First-principles data

rutile (O<sub>2</sub>Ti), Cu atom occupying a Ti lattice site (Cu<sub>Ti</sub>); G0W0 from r2SCAN + r2SCAN relaxation energies (remark: less sure for a partly filled d or f shell; the host's gap is unsure; a doubtful quasiparticle; not converged with the cell's size; not checked against measurements); transition level above valence band (-2/-3): 2.59 eV
O<sub>4</sub>SiZr (space group I4<sub>1</sub>/amd, No. 141), Ga atom occupying a Zr lattice site (Ga<sub>Zr</sub>); HSE06 (remark: the carriers may be the host's own; a charge may not be stable; the host's gap may be too narrow; not checked against measurements); transition level above valence band (-1/-3): 6.03 eV; transition level below conduction band (-1/-3): 0.42 eV
GaInO<sub>4</sub>Zn (space group P2/m, No. 10), Zn on the Ga site (Zn<sub>Ga</sub>), no cation disorder, net spin moment 2 μB in charge state +1 and 1 μB in charge state 0, charge state +1 being a metastable configuration; r2SCAN (remark: one charge would lose its carrier to a band; depends on the cell's size; this method missed its lab check); transition level above valence band (+1/0): -0.11 eV; transition level below conduction band (+1/0): 1.90 eV
rhombohedral BaO<sub>3</sub>Ti, F in an interstitial position (F<sub>i</sub>); DD-RSH-CAM (remark: a lower state may be missing; the guest may have taken a host atom's site; this method missed its lab check); transition level above valence band (+2/+1): 1.51 eV; transition level below conduction band (+2/+1): 3.79 eV
free-standing 1T-HfS<sub>2</sub> monolayer with one Hf atom replaced by vanadium; r2SCAN+rVV10 (remark: such values missed their lab check); transition level above valence band (0/-1): 0.64 eV; transition level below conduction band (0/-1): 0.99 eV; transition level relative to the vacuum level (0/-1): -6.07 eV; transition level above valence band (-1/-2): 1.80 eV; transition level below conduction band (-1/-2): -0.17 eV; transition level relative to the vacuum level (-1/-2): -4.91 eV
ferroelectric orthorhombic HfO<sub>2</sub>, C in an interstitial position (C<sub>i</sub>); DD-RSH-CAM (remark: a lower state may be missing; a charge may not be stable; this method missed its lab check); transition level above valence band (-1/-2): 4.56 eV; transition level below conduction band (-1/-2): 2.54 eV
cubic Dy<sub>2</sub>O<sub>3</sub>, Zn in an interstitial position (Zn<sub>i</sub>); G0W0 from r2SCAN + r2SCAN relaxation energies (remark: a lower state may be missing; a charge may not be stable; the host's gap may be too narrow; not converged with the cell's size; not checked against measurements; 4f levels left out); transition level above valence band (-1/-2): 5.45 eV
zinc-blende InP (space group F-43m, No. 216), Ca atom occupying an In lattice site (Ca<sub>In</sub>); HSE06 (remark: may be too deep; not checked against measurements); transition level above valence band (0/-1): 0.12 eV; transition level below conduction band (0/-1): 1.29 eV